Calculated properties

compound  method  remark  Zn_Si defect formation energy with chemical potentials from solid Zn and solid Si [eV]
one Zn atom filling a single Si vacancy 3.0 Å beneath the Co/Si-terminated (100) facet of CoSi  rev-vdW-DF2  this method missed its lab check on pure metals; the clean slab may be magnetic  1.22